Computed values

## CsSnSe₃ in P1̄, (100) facet, film thickness 17.7 Å
PBEsol results
ionization energy: 5.16 eV

## BaGaAlSeS₃ in Aem2
DD-r2SCANH results
computed band gap: 4.20 eV

## Sc2SbS in R3m
LAK results
density of states within about 0.4 eV of the Fermi level: 0.553 states/eV per atom

## Cu2InGaO4 in P-3m1, Ge substituting for Ga, 1 in 4
PBEsol results
computed gap between filled and empty levels: 0.000 eV